DFT results

trigonal dipotassium hexafluorotitanate (K2TiF6) [P-3m1, no. 164], neutral F vacancy, 27-atom cell by DFT (r2SCAN) => net spin moment of the cell 1 μB, largest spin moment on one atom 0.383 μB
MoCo, (101) slab, about 8 Å thick ({111} on the underlying cubic axes), with Ir for the outermost Co by DFT (PBE) => work function 5.17 eV
trigonal BaSr2Ti3O9 [P-3m1, no. 164], vanadium-on-Ti substitution (site 1 of 2), 1 in 9 by hybrid DFT (HSE06) (remark: doubtful) => calculated widest gap near the Fermi level 2.088 eV
SiGe [P3m1], (11-20) surface, 6.0 Å film, hydrogen-capped by PBEsol0 => electron affinity 2.72 eV